Simulation summary

formula & space group & case & method & result \\
\hline
C$_{4}$H$_{12}$CoN$_{2}$O$_{6}$S$_{2}$ & P2$_{1}$/c & - & r2SCAN+rVV10 & distance to the next valence band of its spin 0.07 eV \\
CrNi7As2Te2 & I4/mmm & - & r2SCAN meta-GGA & states at the Fermi level per eV per atom of its element (Cr 3d) 2.65; states at the Fermi level per eV per atom of its element (Ni 3d) 0.85; states at the Fermi level per eV per atom of its element (As 4s) 0.041; states at the Fermi level per eV per atom of its element (As 4p) 0.39; states at the Fermi level per eV per atom of its element (Te 5s) 0.030; states at the Fermi level per eV per atom of its element (Te 5p) 0.49 \\
Sc$_{6}$IrSn$_{2}$ & P-62m & 193Ir Mössbauer spectrum & r2SCAN meta-GGA & isomer shift against Ir metal (Ir) 2.52 mm/s \\
C$_{10}$H$_{11}$F$_{3}$O$_{2}$S & P2$_{1}$ & - & r2SCAN+rVV10 & mean Bader basin volume (C) 9.3 Å³; mean Bader basin volume (H) 6.0 Å³; mean Bader basin volume (O) 17.0 Å³; mean Bader basin volume (S) 15.3 Å³; mean Bader basin volume (F) 15.4 Å³ \\
CaLaRh4Ge4 & P4/mmm & - & r2SCAN meta-GGA & interband ε2 (0.5 eV) 35; interband ε2 (0.75 eV) 26; interband ε2 (1 eV) 27; interband ε2 (1.25 eV) 26; interband ε2 (1.5 eV) 19; interband ε2 (2 eV) 14 \\
Hf$_{4}$Ti$_{2}$Al$_{3}$C$_{3}$ & C2/c & - & r2SCAN meta-GGA & mean Bader charge (Hf) 1.56 e; mean Bader charge (Ti) 1.46 e; mean Bader charge (Al) -0.88 e; mean Bader charge (C) -2.19 e \\
Ni4ZnB & Immm & - & r2SCAN meta-GGA & states at the Fermi level per eV per atom of its element (Ni 3d) 0.54; states at the Fermi level per eV per atom of its element (Zn 3d) 0.015; states at the Fermi level per eV per atom of its element (B 2p) 0.23 \\
PmH$_{2}$Br & P-3m1 & - & r2SCAN+rVV10 & distance to the next valence band 1.55 eV \\